Formula & Case & Method & Remark & Energy of formation from H2(g) [eV] & Change in adsorption energy relative to the clean surface (positive = weaker binding) [eV] \\
\hline
atomic H on AlCl-precovered (4.4 nm⁻²) Al/Co-terminated CoAl(110) & 0.91 nm² cell & rev-vdW-DF2 & this method missed its lab check on clean surfaces & -0.66 & 0.07 \\